Calculated properties

dissociation of adsorbed RuCl4 into RuCl3* and Cl* on the Ru/Si-terminated (110) surface of CsCl-type RuSi at an extra Si precoverage of 14.4 nm⁻², cell cross-section 0.97 nm^2 by rev-vdW-DF2 (remark: this method missed its lab check on clean surfaces' barriers; the surface itself rearranges; the layer rearranges into a higher form than its reference, and a lower one may exist; an adsorbed state may be short-lived; no saddle was found on the path; further bonds break past the saddle) -> E_max(proposed path) − E(separately adsorbed products) 4.68 eV
Al(CH3)3* ⟶ Al(CH3)2* + CH3* on Al/Ir-terminated IrAl(110) with a CH2CHCH2 areal density of 2.9 per nm², cell cross-section 1.02 nm^2 by optB88-vdW//rev-vdW-DF2 (remark: the same calculation in rev-vdW-DF2 missed its lab check on clean surfaces' barriers; no saddle, as the path falls straight to the products) -> E_max(proposed path) − E(separately adsorbed products) 0.68 eV, energy of the highest point on the proposed path relative to the gas-phase reactant -1.40 eV
the reaction NiCl2* → NiCl* + Cl* on Ni-terminated δ-Ni2Si(100) (axes b < a < c) precovered with 22.9 Ni per nm², 1.05 nm² cell by rev-vdW-DF2 (remark: this method missed its lab check on clean surfaces' barriers; no saddle was found on the path) -> E_max(proposed path) − E(separately adsorbed products) 0.18 eV, energy of the highest point on the proposed path relative to the gas-phase reactant -4.22 eV, ΔE_max of the proposed path (covered − clean surface, gas-phase reference) -0.55 eV
surface reaction Si3H8(ads) → SiH3SiHSiH3(ads) + H(ads) on Ni/Si-terminated NiSi(111) initially covered with 6.9 Cl adatoms per nm², cell cross-section 1.16 nm^2 by rev-vdW-DF2 (remark: this method missed its lab check on clean surfaces' barriers; the layer rearranges into a higher form than its reference, and a lower one may exist; no saddle was found on the path) -> E_max(proposed path) − E(separately adsorbed products) 0.91 eV